Q: What does ωB97M-V//ωB97X-D3(BJ) give for the gas-phase DI channel e⁻ + SiClI → 2e⁻ + SiCl⁺ + I (remark: not checked against measurements)?
A: The thermochemical threshold energy at 0 K is 10.04 eV.

Q: What does HSE06 ΔSCF on r2SCAN geometries give for an O atom (neighbours Zn at 1.94 Å (which has 4 O), Zn at 2.07 Å (4 O), Zn at 2.10 Å (4 O), In at 2.18 Å (4 O); 1.91 Å from the defect) at an O vacancy holding one H (charge -1; as H on metal; the missing O was bonded to 4 Zn; nearest metals Zn at 1.9 Å, Zn at 2.1 Å, Zn at 2.1 Å, Zn at 2.8 Å and Zn at 3.0 Å) in amorphous In-Ga-Zn-O (In:Ga:Zn = 1:1:4) (remark: not checked against measurements; a learned potential made the glass; it may ionize in a larger cell; metals trap two of the electrons, and in HSE06 such forms are almost never as stable as charge +1; without the cell's charged background, about 0.2 eV higher per unit of positive charge)?
A: The core-level O 1s binding-energy shift (relative to its element's mean in the defect-free film) is -0.95 eV.

Task: estimate the r2SCAN+rVV10 result for a free-standing (210) film of 7 cation layers cut from antipolar orthorhombic (Pbca) HfO2 (indexed on a 10.0 × 5.2 × 5.0 Å cell, bare) (remark: not checked against measurements).
Answer: effective coordination number in cation layer 7 (counted from the face with the higher vacuum level) 5.3

Task: estimate the r2SCAN with semicore states result for a Ga atom (bonded to 4 O at 1.80 to 1.86 Å) in amorphous In-Ga-Zn-O (In:Ga:Zn = 4:2:3) (defect-free, quenched sample 5) (remark: such values missed their lab check; a learned potential made the glass).
Answer: quadrupole coupling C_Q of ⁷¹Ga 11.0 MHz

Task: estimate the PBE0-D3(BJ)//ωB97X-D3(BJ) result for the gas-phase dissociative electron attachment e⁻ + SiF2(OEt) → SiF(OEt)⁻ + F (remark: not checked against measurements).
Answer: thermochemical threshold energy at 0 K 4.38 eV

Task: estimate the rev-vdW-DF2 result for H atom transfer from adsorbed SiHCH3 to the Si-terminated C54-TiSi2(111) surface, leaving SiCH3* (remark: not checked against measurements).
Answer: reaction energy (each species adsorbed separately) -0.09 eV

Q: What does r2SCAN give for layered hexagonal (held flat) GaN with Zn on 8.33% of the cation sites and Si on 8.33% of the cation sites (stress-free, one quasi-random Ga40Zn4Si4N48 cell) (remark: not checked against measurements)?
A: The energy relative to the wurtzite phase is 468.3 meV per formula unit.

Task: estimate the RPBE-D3//r2SCAN+rVV10 result for HexSH adsorbed on diamond(100)-(2×1), with one H on each dimer atom (coverage 0.99 per nm², intact) (remark: not checked against measurements).
Answer: adsorption energy (negative if bound) -0.57 eV

Q: What does r2SCAN give for an O atom (bonded to 3 In and 1 Ga; 2.84 Å from the defect) at interstitial H (charge +1; as a hydroxyl; nearest metals In at 2.6 Å, In at 2.6 Å, Ga at 2.7 Å, In at 3.1 Å and Zn at 3.2 Å) in amorphous In-Ga-Zn-O (In:Ga:Zn = 10:1:1) (remark: not checked against measurements; a learned potential made the glass; without the cell's charged background, about 0.2 eV higher per unit of positive charge; with the core hole its sign may differ)?
A: The initial-state O 1s binding-energy shift (relative to its element's mean in the defect-free film) is 0.16 eV and the initial-state O 1s binding-energy shift (relative to the same atom without the defect) is 0.11 eV.

Task: estimate the HSE06 result for a Si dangling bond (backed by three Si, a centre of the Pb family) with P in place of the Si near the interface of interface between Si4O5N2 and Si(001) (0.9 Å into the Si from interface 1) (remark: one site in one model).
Answer: net spin moment (charge state 0) 0.00 μB, length of the P atom's shortest bond, to Si (charge state 0) 2.242 Å and intrinsic atomic orbital (IAO) charge of the P atom (charge state 0) -0.38 e

Q: What does HSE06 give for wurtzite Al0.67Sc0.33N with B on 12.5% of the cation sites (stress-free, one quasi-random Al26Sc16B6N48 cell, single domain) (remark: not checked against measurements)?
A: The piezoelectric constant e33 is 2.32 C/m², the piezoelectric constant e31 is -0.73 C/m², the piezoelectric constant e15 is -0.23 C/m² and the piezoelectric constant e31,f of a clamped film is -2.32 C/m².

Q: What does rev-vdW-DF2//r2SCAN+rVV10 give for the reaction Hf-O-H* + SiH(NMe2)3 → Hf-O-SiH(NMe2)2* + HNMe2 (next cycle's ligand exchange; following O-H* + HfCl4 → O-HfCl3* + HCl and then O-HfCl3* + H2O → O-HfCl2(OH)* + HCl and then O-HfCl2(OH)* + H2O → O-HfCl(OH)2* + HCl and then O-HfCl(OH)2* + H2O → O-Hf(OH)3* + HCl; the grafted Hf is bonded to one O and one OH of the surface) on α-cristobalite SiO2(101) with single silanols (one OH per surface Si) at 4.9 per nm² (1.63 nm² cell) (remark: not checked against measurements)?
A: The adsorption energy before reaction (negative if bound) is -1.04 eV, the reaction energy (from the separated reactants to the separated products) is -1.06 eV, the reaction energy (from the separated reactants to the separated products, at the best site found) is -1.27 eV, the reaction energy (from the separated reactants to the adsorbed products, before desorption) is -1.55 eV and the desorption energy of the gaseous product is 0.49 eV.

Task: estimate the r2SCAN on r2SCAN+rVV10 geometries result for a Ru atom (bonded to 6 C, and to 3 W of the surface) of intact adsorbed Ru(EtCp)2 on pristine tungsten (110) substrate (coverage 0.88 per nm²) (remark: partly dissociated, with a bond stretched by over 18%).
Answer: Bader charge of Ru (ground state) 0.05 e, Bader charge of Ru (with the core hole, counting its charge) -0.21 e and adsorbate's gain of Bader electrons with the core hole (which overstates the charge transfer) 1.04

Q: What does r2SCAN+rVV10 give for the reaction SiCl2(g) + Cl* → SiCl3* (insertion in a surface bond) at a surface Ge atom on Ge(001)-(2×1):Cl (2.56 nm² cell) (remark: not checked against measurements)?
A: The adsorption energy before reaction (negative if bound) is -0.29 eV and the reaction energy (from the separated reactants to the product) is -2.24 eV.

Task: estimate the rev-vdW-DF2 result for Mo(CO)(NO)* → Mo(NO)* + CO* on Mo(110) (remark: this method puts whole depositions too far uphill; a ligand is bound by another atom than usual).
Answer: reaction energy (each species adsorbed separately) 0.64 eV

Task: estimate the optB88-vdW//rev-vdW-DF2 result for SiCl3CH3 on the silicon-terminated PtSi(011) surface, Miller index referred to axes b < a < c (remark: the same calculation in rev-vdW-DF2 missed its lab check).
Answer: adsorption energy (negative if bound) -0.53 eV and formation energy (against CH4(g), SiH4(g), HCl(g) and H2(g)) -2.99 eV

Task: estimate the HSE06-D3(BJ)//r2SCAN+rVV10 result for the etch step *Ti + *OH + HF(g) + HF(g) → *Ti-F + HF(g) + H2O(g) (HF turning OH into H2O, with a second HF as the proton's relay) on hydroxylated anatase TiO2(001), with 4.7 terminal OH per nm² (1.28 nm² cell) (remark: not checked against measurements; other bonds change too).
Answer: reverse barrier (from the adsorbed products) 0.32 eV and overall barrier (largest rise from any state to a later one, desorption included) 0.84 eV

Q: What does r2SCAN with HSE06 band edges give for Sb incorporated on the Y sublattice in cubic O3Y2 [No. 206] (on the 8a site with 6 O neighbours at a mean 2.28 Å) (remark: such peaks were too low in GaN)?
A: The emission peak if radiative (electron capture at charge +1) is 1.72 eV.

Q: What does PBEsol ΔSCF on HSE06 geometries give for an O atom (bonded to 1 Ga at 1.92 Å, 1 Zn at 2.10 Å and 2 In at 2.15 to 2.29 Å; 6.9 Å into the amorphous InGaZnO4 from the interface) in a stack of all-amorphous Al2O3-on-InGaZnO4 stack (remark: atoms' shifts narrowly missed their lab check; one small model of the interface)?
A: The core-level O 1s binding-energy shift (relative to the mean line inside the amorphous InGaZnO4) is -0.08 eV, the initial-state part of the O 1s shift (relative to the mean line inside the amorphous InGaZnO4) is -0.08 eV and the final-state (screening) part of the O 1s shift (relative to the mean line inside the amorphous InGaZnO4) is 0.00 eV.

Task: estimate the LAK on r2SCAN geometries result for an O atom (bonded to 3 Ga; 1.84 Å from the defect) at interstitial H (charge -1; as a hydroxyl; nearest metals Ga at 2.6 Å, Ga at 2.6 Å, In at 2.8 Å, Ga at 3.1 Å and Ga at 3.1 Å) in amorphous In-Ga oxide (In:Ga = 1:5) (remark: such values missed their lab check; a learned potential made the glass; metals trap two of the electrons, and in HSE06 such forms are almost never as stable as charge +1).
Answer: quadrupole coupling C_Q of ¹⁷O 4.34 MHz

Q: What does r2SCAN give for interstitial H near the interfaces of the Hf0.5Zr0.5O2/SiO2 stack on Si(001) (1.4 Å into the amorphous Hf0.5Zr0.5O2 from interface 3, the second interface of SiO2 with Hf0.5Zr0.5O2, bonded to 1 O at charge +1, bonded to 1 Hf + 1 Zr at charge -1) (remark: one site in one model; shallow levels aren't counted)?
A: The stable charge with the Fermi level at the VBM of Si is 1 e and the stable charge with the Fermi level at the CBM of Si is -1 e.

Task: estimate the optB88-vdW//rev-vdW-DF2 result for the CH3NH* → CH3* + NH* step on the Si-terminated IrSi(011) surface, indexed with b < a < c (remark: not checked against measurements).
Answer: reaction energy (each species adsorbed separately) 0.40 eV

Task: estimate the transition-state theory on r2SCAN+rVV10 (no better than guessing on published processes) result for the initial uptake of tetrakis(dimethylamido)hafnium after the inhibitor bis(dimethylamino)dimethylsilane (100 Pa; a full layer wherever it stays) on bare (001) face of TiSi2 in the C54 structure versus a-HfO2 with an areal OH density of 6.7 nm⁻² (precursor at 10 Pa) (remark: this method missed its lab check on sticking probabilities; first steps on ideal surfaces, not a film's selectivity; one patch of a glass that a learned potential made; the limits are for a further step that takes 1 s or no time; the slab has a lower form; this approach missed its lab check on selectivity; uptake on HfO2 is rough; uptake on TiSi2(001) may be too high).
Answer: lower limit of log10 of the uptake rate on TiSi2(001) over that on HfO2 (150 °C) -12.6, lower limit of log10 of the uptake rate on TiSi2(001) over that on HfO2 (250 °C) 10.3, lower limit of log10 of the uptake rate on TiSi2(001) over that on HfO2 (350 °C) 10.5, upper limit of log10 of the uptake rate on TiSi2(001) over that on HfO2 (150 °C) -7.5, upper limit of log10 of the uptake rate on TiSi2(001) over that on HfO2 (250 °C) 14.6 and upper limit of log10 of the uptake rate on TiSi2(001) over that on HfO2 (350 °C) 14.1

Q: What does scalar-relativistic r2SCAN give for an isolated pair of neutral N and Os atoms (lowest electronic state found, spin-unrestricted)?
A: The net number of unpaired spins (0.5 Å apart) is 1, the net number of unpaired spins (0.6 Å apart) is 1, the net number of unpaired spins (0.7 Å apart) is 1, the net number of unpaired spins (0.8 Å apart) is 1, the net number of unpaired spins (0.9 Å apart) is 1 and the net number of unpaired spins (1 Å apart) is 1.

Q: What does PBEsol ΔSCF on HSE06 geometries give for an O atom (bonded to 2 Si at 1.62 to 1.64 Å with an angle of 137°; 2.7 Å from the defect's centre; 0.6 Å into the amorphous SiO2 from the interface) at interstitial H (charge +1; 1.9 Å into the Si from the interface) in a stack of SiO2/Si(001) (model 2) (remark: atoms' shifts narrowly missed their lab check; one small model of the interface)?
A: The core-level O 1s binding-energy shift (relative to the mean line inside the amorphous SiO2 without the defect) is -0.09 eV, the initial-state part of the O 1s shift (relative to the mean line inside the amorphous SiO2 without the defect) is 1.00 eV and the final-state (screening) part of the O 1s shift (relative to the mean line inside the amorphous SiO2 without the defect) is -1.09 eV.

Task: estimate the PBE0-D3(BJ)/SMD//B3LYP-D4 with no outer waters result for the aqueous conversion of [Ta(H2PO2)(OH)4(H2O)] (octahedral, singlet, ligand bound by 1 O) to [TaO(H2PO2)(OH)2(H2O)] (square pyramidal, singlet, ligand bound by 1 O) (balanced by liquid water; ligand, in any protonation state: hypophosphite) (remark: not checked against measurements).
Answer: standard Gibbs energy change at 25 °C 19.9 kJ/mol

Q: What does HSE06 ΔSCF on r2SCAN+rVV10 geometries give for a C atom (bonded to 3 H and N; one of 6 alike) of intact adsorbed Al(NMe2)3 on unpassivated silicon (100) in the p(2×2) tilted-dimer structure (coverage 0.85 per nm²) (remark: its lab check passed, but had no case like this)?
A: The core-level C 1s binding energy (from the vacuum level of the adsorbate-free surface, calibrated to one measured line) is 290.86 eV.

Task: estimate the r2SCAN+rVV10 result for wurtzite Al0.75Sc0.25N with germanium substituted on 12.5% of cation sites and a compensating cation-vacancy concentration of 4.17% of cation sites (stress-free, one quasi-random Al28Sc12Ge6N48 cell, single domain) (remark: this method missed its lab check).
Answer: piezoelectric constant d33 12.6 pm/V, piezoelectric constant d31 -4.2 pm/V, piezoelectric constant d15 -2.9 pm/V and piezoelectric constant d33,f of a clamped film (along c) 8.86 pm/V

Task: estimate the ωB97M-V/SMD//B3LYP-D4 result for the aqueous cleavage of the Si-H bond of Si(BH3⁻)(SiH3)(OH)-H (a cluster model of silicon with boron) by HF2⁻ (3 further explicit waters, etchant at 1 mol/L, direct path with no adduct) (remark: this method missed its lab check; continuum solvation is poor at so high a charge).
Answer: electronic energy of the reactant complex relative to the separated reactants -37.3 kJ/mol, electronic energy of the transition state relative to the separated reactants (Si-F forms, Si-H breaks and H transfer) 49.7 kJ/mol and electronic energy of the product complex relative to the separated reactants -101.6 kJ/mol

Task: estimate the scalar-relativistic LDA result for a free pair of neutral zinc and tungsten atoms (lowest electronic state found, head-on collision, by centre-of-mass energy) (remark: not checked against measurements; lacks spin-orbit coupling, which matters here).
Answer: distance of closest approach (at 1 eV) 1.986 Å, distance of closest approach (at 3 eV) 1.851 Å, distance of closest approach (at 10 eV) 1.614 Å, distance of closest approach (at 30 eV) 1.364 Å and distance of closest approach (at 100 eV) 1.097 Å

Q: What does PBE0-D3(BJ) on r2SCAN+rVV10 geometries give for one He atom in amorphous SiOCN with 11 at.% H (Si40O40N18C10H14 model) (remark: not checked against measurements; the glass is a bond-switching model)?
A: The barrier to permeation (highest point of the easiest path through the glass, relative to the free gas, median over 5 cells) is 0.17 eV and the barrier to diffusion (highest point of the easiest path through the glass, relative to the lowest site, median over 5 cells) is 0.23 eV.

Q: What does transition-state theory on HSE06-D3(BJ)//r2SCAN+rVV10 give for the reaction N-H* + SiMe3(NEt2) → N-SiMe3* + HNEt2 (SiMe3(NEt2) = (diethylamino)trimethylsilane) on amorphous Si3N4 with 4.3 NH2 and 4.3 NH per nm² (1.16 nm² cell, gas at 10 Pa) (remark: r2SCAN+rVV10 missed its lab check on sticking probabilities; its edge-sharing tetrahedra may be unusually reactive; one patch of a glass that a learned potential made; the slab has a lower form)?
A: The Arrhenius activation energy of the reaction from the adsorbed state (250 °C) is 1.48 eV, the log10 of the rate constant of the reaction from the adsorbed state in s⁻¹ (250 °C) is -3.5, the log10 of the reverse rate constant in s⁻¹ (250 °C) is -6.2 and the log10 of the reaction probability per collision (250 °C) is -14.3.